compound, space group, system, functional, bulk modulus K [GPa]
PbNb2, No. 139, -, DFT (PBEsol), 153
Zn2Li9, No. 12, -, MACE-MPA-0 (machine-learned potential), 23
In3Mg, No. 221, -, DFT (r2SCAN), 45
Ru2CoPtNi2, P4mm, -, DFT (LDA), 302
Ag3ZnCu2Sc6, No. 107, -, DFT (PBEsol), 92
CdIn2O4, P-42m, -, MACE-MPA-0 (machine-learned potential), 58
Cu3RuNb2, No. 194, at the lattice parameters of Nb2RuAl3, PET-OMat-S (machine-learned potential), 110
Al2NiB2, No. 127, -, DFT (PBEsol), 191
Mn2IrRu2PtAl2, P-4m2, on the lattice of Mn2IrCo2PtAl2, DFT (PBEsol), 300
Sc4SbTe3, No. 13, -, MACE-MPA-0 (machine-learned potential), 58
FeH3, No. 221, -, DFT (PBEsol), 230
GeTeS4, No. 10, -, rev-vdW-DF2, 33